First-principles data

1. the reaction SiBr2N(CH3)2* → N(CH3)2* + SiBr2* on Si-terminated C54-TiSi2(111): harmonic transition-state theory on r²SCAN+rVV10//rev-vdW-DF2 (remark: the same calculation in rev-vdW-DF2 missed its lab check on barriers) log10 of the forward rate constant in s⁻¹ (200 °C) 6.5, log10 of the forward rate constant in s⁻¹ (300 °C) 7.7, log10 of the forward rate constant in s⁻¹ (400 °C) 8.6, log10 of the backward rate constant in s⁻¹ (300 °C, per site at unit coverages) 10.1
2. the reaction CHCHCHCHCCH* → CHCHCH* + CHCCH* on Si-terminated PtSi(011) (axes b < a < c): harmonic transition-state theory on r²SCAN+rVV10//rev-vdW-DF2 (remark: the same calculation in rev-vdW-DF2 missed its lab check on barriers) log10 of the forward rate constant in s⁻¹ (200 °C) -2.5, log10 of the forward rate constant in s⁻¹ (300 °C) 0.3, log10 of the forward rate constant in s⁻¹ (400 °C) 2.2, log10 of the backward rate constant in s⁻¹ (300 °C, per site at unit coverages) -0.5
3. reaction Al(C2H5)2(EtCp)* → Al(C2H5)2* + (EtCp)* on Al-terminated RuAl(100): harmonic transition-state theory on RPBE//rev-vdW-DF2 (remark: no saddle, and the path may rise further) log10 of the forward rate constant in s⁻¹ (200 °C) 12.7, log10 of the forward rate constant in s⁻¹ (300 °C) 12.7, log10 of the forward rate constant in s⁻¹ (400 °C) 12.7, log10 of the backward rate constant in s⁻¹ (300 °C, per site at unit coverages) 8.3, log10 of the reaction probability per collision from the gas (300 °C) -8.3
4. reaction Ru(tmm)(CO)3* → Ru(CH2C(CH)CH2)(CO)3* + H* on Ru/Si-terminated CsCl-type RuSi(110) precovered with 2.4 tmm per nm², 1.7 nm² cell, tmm: trimethylenemethane: harmonic transition-state theory on rev-vdW-DF2 (remark: this method missed its lab check on clean surfaces' barriers; may be too fast, as any rise to the separated fragments isn't counted) log10 of the forward rate constant in s⁻¹ (200 °C) 0.8, log10 of the forward rate constant in s⁻¹ (300 °C) 2.8, log10 of the forward rate constant in s⁻¹ (400 °C) 4.2, log10 of the reaction probability per collision from the gas (300 °C, if the layer doesn't block it) -9.6
5. Ru(CH2CHCHCH2)* → Ru(CH2CHCCH2)* + H* on Ru(10-15): harmonic transition-state theory on r²SCAN+rVV10//rev-vdW-DF2 (remark: the same calculation in rev-vdW-DF2 missed its lab check on barriers) log10 of the forward rate constant in s⁻¹ (200 °C) 4.1, log10 of the forward rate constant in s⁻¹ (300 °C) 5.6, log10 of the forward rate constant in s⁻¹ (400 °C) 6.7, log10 of the backward rate constant in s⁻¹ (300 °C, per site at unit coverages) 5.4
6. the reaction CF3CO* → CF3* + CO* on Rh(111): harmonic transition-state theory on rev-vdW-DF2 (remark: this method missed its lab check on barriers) log10 of the forward rate constant in s⁻¹ (200 °C) -0.8, log10 of the forward rate constant in s⁻¹ (300 °C) 1.7, log10 of the forward rate constant in s⁻¹ (400 °C) 3.5, log10 of the backward rate constant in s⁻¹ (300 °C, per site at unit coverages) -7.4
7. SiH2OH* → SiHOH* + H* on Mo(111): harmonic transition-state theory on rev-vdW-DF2 (remark: this method missed its lab check on barriers) log10 of the forward rate constant in s⁻¹ (200 °C) 10.9, log10 of the forward rate constant in s⁻¹ (300 °C) 11.3, log10 of the forward rate constant in s⁻¹ (400 °C) 11.6, log10 of the backward rate constant in s⁻¹ (300 °C, per site at unit coverages) 9.1
8. *CH3CH → *CH3C + *H on CoSi2(111) (Si-terminated): harmonic transition-state theory on rev-vdW-DF2 (remark: this method missed its lab check on barriers) log10 of the forward rate constant in s⁻¹ (200 °C) 0.3, log10 of the forward rate constant in s⁻¹ (300 °C) 2.7, log10 of the forward rate constant in s⁻¹ (400 °C) 4.3, log10 of the backward rate constant in s⁻¹ (300 °C, per site at unit coverages) 6.9
9. elementary step cyclo[C(CH2CH3)CH2CH2CH2CH]* → cyclo[C(CH2CH3)CH2CH2CHCH]* + H* on the Al/Co-terminated CoAl(110) surface: harmonic transition-state theory on optB88-vdW//rev-vdW-DF2 (remark: the same calculation in rev-vdW-DF2 missed its lab check on barriers) log10 of the forward rate constant in s⁻¹ (200 °C) 10.9, log10 of the forward rate constant in s⁻¹ (300 °C) 11.2, log10 of the forward rate constant in s⁻¹ (400 °C) 11.5, log10 of the backward rate constant in s⁻¹ (300 °C, per site at unit coverages) 6.4, log10 of the reaction probability per collision from the gas (300 °C) 0.0
10. the reaction CH3CCH* + O* → CH2CCH* + OH* on W(110): harmonic transition-state theory on optB88-vdW//rev-vdW-DF2 (remark: the same calculation in rev-vdW-DF2 missed its lab check on barriers) log10 of the forward rate constant in s⁻¹ (200 °C, per site at unit coverages) -5.0, log10 of the forward rate constant in s⁻¹ (300 °C, per site at unit coverages) -1.9, log10 of the forward rate constant in s⁻¹ (400 °C, per site at unit coverages) 0.3, log10 of the backward rate constant in s⁻¹ (300 °C, per site at unit coverages) 10.4
11. cyclo[C(C)CHCHCHCH]* → cyclo[C(C)CCHCHCH]* + H* on Ir(211): harmonic transition-state theory on r²SCAN+rVV10//rev-vdW-DF2 (remark: the same calculation in rev-vdW-DF2 missed its lab check on barriers) log10 of the forward rate constant in s⁻¹ (200 °C) 6.1, log10 of the forward rate constant in s⁻¹ (300 °C) 7.4, log10 of the forward rate constant in s⁻¹ (400 °C) 8.2, log10 of the backward rate constant in s⁻¹ (300 °C, per site at unit coverages) 4.5
12. MoCl4* + H* → MoCl3* + HCl* on the Si-terminated (10-11) surface of hexagonal MoSi2: harmonic transition-state theory on rev-vdW-DF2 (remark: this method missed its lab check on barriers; the surface itself rearranges; the saddle is only one stage's, and another may be higher; DFT didn't follow the whole path) log10 of the forward rate constant in s⁻¹ (200 °C, per site at unit coverages) 1.3, log10 of the forward rate constant in s⁻¹ (300 °C, per site at unit coverages) 3.3, log10 of the forward rate constant in s⁻¹ (400 °C, per site at unit coverages) 4.7, log10 of the backward rate constant in s⁻¹ (300 °C, per site at unit coverages) 5.8
13. SiHI2* dissociation to SiHI* + I* on Si-terminated RhSi(011), a MnP-type structure indexed with b < a < c: harmonic transition-state theory on RPBE//rev-vdW-DF2 log10 of the forward rate constant in s⁻¹ (200 °C) 11.9, log10 of the forward rate constant in s⁻¹ (300 °C) 12.1, log10 of the forward rate constant in s⁻¹ (400 °C) 12.2, log10 of the backward rate constant in s⁻¹ (300 °C, per site at unit coverages) 10.6
14. the reaction SiCH3* + H* → CH4* + Si* on Co/Si-terminated CoSi(100): harmonic transition-state theory on optB88-vdW//rev-vdW-DF2 (remark: the same calculation in rev-vdW-DF2 missed its lab check on barriers) log10 of the forward rate constant in s⁻¹ (200 °C, per site at unit coverages) -3.8, log10 of the forward rate constant in s⁻¹ (300 °C, per site at unit coverages) -0.8, log10 of the forward rate constant in s⁻¹ (400 °C, per site at unit coverages) 1.4, log10 of the backward rate constant in s⁻¹ (300 °C, per site at unit coverages) -1.9
15. the reaction AlCl3* → AlCl2* + Cl* on Al/Ni-terminated NiAl(110): harmonic transition-state theory on optB88-vdW//rev-vdW-DF2 (remark: the same calculation in rev-vdW-DF2 missed its lab check on barriers) log10 of the forward rate constant in s⁻¹ (200 °C) 8.5, log10 of the forward rate constant in s⁻¹ (300 °C) 9.3, log10 of the forward rate constant in s⁻¹ (400 °C) 9.8, log10 of the backward rate constant in s⁻¹ (300 °C, per site at unit coverages) 11.7, log10 of the reaction probability per collision from the gas (300 °C) 0.0
16. dissociation of CHNH* into CH* and NH* on Mo/N-terminated β-Mo2N(001): harmonic transition-state theory on r²SCAN+rVV10//rev-vdW-DF2 (remark: the same calculation in rev-vdW-DF2 missed its lab check on barriers) log10 of the forward rate constant in s⁻¹ (200 °C) -4.4, log10 of the forward rate constant in s⁻¹ (300 °C) -1.3, log10 of the forward rate constant in s⁻¹ (400 °C) 0.9, log10 of the backward rate constant in s⁻¹ (300 °C, per site at unit coverages) -9.4
17. elementary step CCCCC* → CCC* + C2* on θ-CuAl2(001) with Al termination: harmonic transition-state theory on rev-vdW-DF2 (remark: this method missed its lab check on barriers; the surface itself rearranges) log10 of the forward rate constant in s⁻¹ (200 °C) -3.0, log10 of the forward rate constant in s⁻¹ (300 °C) -0.3, log10 of the forward rate constant in s⁻¹ (400 °C) 1.6, log10 of the backward rate constant in s⁻¹ (300 °C, per site at unit coverages) 4.3
18. CCCCC* → CCC* + C2* reaction on aluminum-terminated γ-TiAl(110): harmonic transition-state theory on r²SCAN+rVV10//rev-vdW-DF2 (remark: the same calculation in rev-vdW-DF2 missed its lab check on barriers; the saddle has no imaginary mode on a rigid slab; the barrier may be too low, as DFT didn't follow the whole path; the slab's lower magnetic state isn't used) log10 of the forward rate constant in s⁻¹ (200 °C) -0.8, log10 of the forward rate constant in s⁻¹ (300 °C) 1.7, log10 of the forward rate constant in s⁻¹ (400 °C) 3.4, log10 of the backward rate constant in s⁻¹ (300 °C, per site at unit coverages) 2.3
19. the reaction Cu(P(CH3)3)(acac)* → Cu(acac)* + P(CH3)3* on Cu(111), acac: acetylacetonate: harmonic transition-state theory on RPBE//rev-vdW-DF2 (remark: the reactant is unbound in this method, so this means little) log10 of the forward rate constant in s⁻¹ (200 °C) 5.4, log10 of the forward rate constant in s⁻¹ (300 °C) 6.6, log10 of the forward rate constant in s⁻¹ (400 °C) 7.4
20. surface step Al(CH3)2* + TaI5* → Al(CH3)2I* + TaI4* on the aluminum-terminated (110) face of Al3Ta: harmonic transition-state theory on optB88-vdW//rev-vdW-DF2 (remark: the same calculation in rev-vdW-DF2 missed its lab check on barriers; a lower minimum lies just before the saddle; further bonds break past the saddle) log10 of the forward rate constant in s⁻¹ (200 °C, per site at unit coverages) 13.0, log10 of the forward rate constant in s⁻¹ (300 °C, per site at unit coverages) 13.1, log10 of the forward rate constant in s⁻¹ (400 °C, per site at unit coverages) 12.9
21. dissociation of adsorbed Ti(NH2)F into adsorbed Ti(NH2) and F on the N/Ti-terminated TiN(100) surface: harmonic transition-state theory on rev-vdW-DF2 (remark: this method missed its lab check on barriers) log10 of the forward rate constant in s⁻¹ (200 °C) -6.3, log10 of the forward rate constant in s⁻¹ (300 °C) -2.7, log10 of the forward rate constant in s⁻¹ (400 °C) -0.2, log10 of the backward rate constant in s⁻¹ (300 °C, per site at unit coverages) 11.1
22. the reaction SiBrCl2* → SiBrCl* + Cl* on Si-terminated tetragonal WSi2(112): harmonic transition-state theory on r²SCAN+rVV10//rev-vdW-DF2 (remark: the same calculation in rev-vdW-DF2 missed its lab check on barriers) log10 of the forward rate constant in s⁻¹ (200 °C) 10.2, log10 of the forward rate constant in s⁻¹ (300 °C) 10.6, log10 of the forward rate constant in s⁻¹ (400 °C) 10.9, log10 of the backward rate constant in s⁻¹ (300 °C, per site at unit coverages) 6.2
23. C2H4* dissociation to 2 CH2* on the Al termination of Al3Ti(110): harmonic transition-state theory on RPBE//rev-vdW-DF2 (remark: the reactant is unbound in this method, so this means little) log10 of the forward rate constant in s⁻¹ (200 °C) 1.8, log10 of the forward rate constant in s⁻¹ (300 °C) 3.9, log10 of the forward rate constant in s⁻¹ (400 °C) 5.4
24. reaction SiBr* → Br* + Si* on Si-terminated HfSi(210) (axes b < c < a): harmonic transition-state theory on optB88-vdW//rev-vdW-DF2 (remark: the same calculation in rev-vdW-DF2 missed its lab check on barriers) log10 of the forward rate constant in s⁻¹ (200 °C) 11.4, log10 of the forward rate constant in s⁻¹ (300 °C) 11.6, log10 of the forward rate constant in s⁻¹ (400 °C) 11.8, log10 of the backward rate constant in s⁻¹ (300 °C, per site at unit coverages) 7.8